Al6Cu2NiMn3 [P2/m] by GGA-PBE -> net magnetic moment 0.52 μB per atom
Fe6NbGe6 [P6/mmm], magnetic moments reversed on every other (0001) plane by revPBE -> net magnetic moment 0.00 μB per atom